Simulation summary

vdW-DF-C09 run on SrLiAs (P63/mmc) finished: conduction-band effective mass = 0.37 m₀